Computed values

r²SCAN+rVV10 predicts that a surface N atom (bonded to 4 Ta, and to Al of the adsorbate; 0.3 Å above the adsorbate-free surface's top heavy atom) beside intact adsorbed AlCl3 on clean, distorted cubic TaN(100) surface (adsorption density 0.65 nm⁻²) (remark: the thin slab distorts; the surface is metastable, as it has a lower form) has a minimum bond distance r_min(N–Ta) of 2.18 Å, a maximum N–Ta bond length of 2.39 Å and a distance from surface N to the bonded Al atom of the adsorbate of 1.83 Å.